With DD-PBE0 on HSE06 geometries, we obtain for Tc substituting for Zr (TcZr) in monoclinic zirconia (space group P2_1/c) (charge +1, spin 1, about C1 symmetry, nucleus: Zr with 7 O at 2.04 to 2.28 Å, 3.43 Å from the atom with the most spin) (remark: hardly checked against measurements for such a metal; the isotropic part lacks core polarization) a b(⁹¹Zr) (axial hf coupling, A∥ = a + 2b) of -0.77 MHz.